Simulation summary

1. hexagonal TaSi2 (20-21): r2SCAN+rVV10 specific surface energy 2.60 J/m²